- LaAg5 (P6/mmm, hexagonal): DFT-PBEsol mean density of states in a window of roughly ±0.2 eV centred on E_F 0.617 states/eV per atom, isotropic shear modulus μ (Hill approximation) 31.23 GPa, VRH Young's modulus 84.26 GPa, elastic modulus C11 135.6 GPa, elastic modulus C12 69.37 GPa, elastic modulus C13 69.36 GPa
- LaGa2AlSb4 (C2/m, monoclinic): DFT-r2SCAN mean density of states in a window of roughly ±0.2 eV centred on E_F 0.407 states/eV per atom
- YWO4 (Cmmm, orthorhombic): DFT-HSE06 mean density of states in a window of roughly ±0.2 eV centred on E_F 0.345 states/eV per atom, isotropic shear modulus μ (Hill approximation) 80.69 GPa, VRH Young's modulus 213.2 GPa, Voigt-Reuss-Hill Poisson ratio ν_VRH 0.321, polycrystalline longitudinal sound velocity 6.511 km/s, transverse sound velocity v_t of the polycrystalline aggregate 3.341 km/s
- MoV2S6 (R-3, rhombohedral), +0.8% uniaxial strain along [11-20]: rVV10 mean density of states in a window of roughly ±0.2 eV centred on E_F 0.654 states/eV per atom, strain energy 0.572 meV/atom, tension-positive uniaxial stress 1.156 GPa
- PtO2F (C2221): vdW-DF-C09 (remark: doubtful: it relaxed to a cell whose proportions differ from the given one's by over 8%) mean density of states in a window of roughly ±0.2 eV centred on E_F 0.530 states/eV per atom
- Hf2TiSe3Te3 (P3m1, trigonal), at 1 GPa: HSE06+D3(BJ) mean density of states in a window of roughly ±0.2 eV centred on E_F 0.192 states/eV per atom
- Nb2Ni (I4/mcm): DFT-HSE06 mean density of states in a window of roughly ±0.2 eV centred on E_F 0.859 states/eV per atom, isotropic shear modulus μ (Hill approximation) 58.44 GPa, VRH Young's modulus 160.4 GPa, elastic modulus C11 294.4 GPa, elastic modulus C12 194.3 GPa, elastic modulus C13 140.6 GPa
- V4CoZn (P4/mmm, tetragonal): DFT-r2SCAN mean density of states in a window of roughly ±0.2 eV centred on E_F 1.076 states/eV per atom
- V4As2CN (P-3m1): DFT (LDA) mean density of states in a window of roughly ±0.2 eV centred on E_F 0.694 states/eV per atom
- Mg2Pd3Zn (P4/mmm, tetragonal): DFT-HSE06 mean density of states in a window of roughly ±0.2 eV centred on E_F 0.247 states/eV per atom, isotropic shear modulus μ (Hill approximation) 48.75 GPa, VRH Young's modulus 127.5 GPa, elastic modulus C11 179.7 GPa, elastic modulus C12 63.74 GPa, elastic modulus C13 91.52 GPa
- Pd5In2Cu (I4/mmm, tetragonal): DFT-HSE06 (remark: doubtful) mean density of states in a window of roughly ±0.2 eV centred on E_F 0.248 states/eV per atom
- HgSbP (Cm), +1.6% uniaxial strain along [010], other dimensions held: r2SCAN+D3(BJ) mean density of states in a window of roughly ±0.2 eV centred on E_F 0.078 states/eV per atom, strain energy 1.572 meV/atom, tension-positive uniaxial stress 1.078 GPa